Computed values

Crystal, System, Theory, Hole mass (harmonic mean over directions) [m_e], Mean in-plane Young's modulus of the sheet [N/m]
tungsten(IV) selenide (WSe2), free-standing 2D crystal, DFT (PBEsol), 0.440, 125.9